ωB97M-V//ωB97X-D3(BJ) predicts that gaseous PtOF2 (name: difluorooxoplatinum) has a Pt 5d character of the added electron's orbital in the geometry-optimised anion of 42 %, a Pt 6s character of the added electron's orbital in the geometry-optimised anion of 23 %, an O 2p character of the added electron's orbital in the geometry-optimised anion of 20 %, a F 2p character of the added electron's orbital in the geometry-optimised anion of 12 % and an RMS radius of the excess-electron orbital in the relaxed anion of 1.5 Å.
r2SCAN with semicore states gives an O atom (bonded to 3 Ga at 1.84 to 1.98 Å) (the 4th highest in coupling of 4 such) in amorphous In-Ga oxide (In:Ga = 1:5) (defect-free, quenched sample 1) (remark: such values missed their lab check; a learned potential made the glass) a NQCC C_Q for ¹⁷O of 5.38 MHz.
r2SCAN-D4/SMD//B3LYP-D4 with no outer waters predicts that the aqueous conversion of [Ag(C6H5N3)(H2O)3]⁺ (roughly tetrahedral, singlet, ligand bound by 1 ring N, protonated at ring N) to [Ag(C6H5N3)(H2O)2]⁺ (T-shaped, singlet, ligand bound by 1 ring N, protonated at ring N) (balanced by liquid water; ligand, in any protonation state: benzotriazole) (remark: not checked against measurements; a structure keeps a stray imaginary mode) has a ΔG°(25 °C) of -19.1 kJ mol⁻¹.
optB88-vdW//rev-vdW-DF2 predicts that the reaction Co(EtCp)2* → Co(EtCp)* + (EtCp)* on Al/Co-terminated CoAl(110) (remark: this method puts whole depositions too far uphill) has a reaction energy at infinite separation of the adsorbed species of -1.38 eV.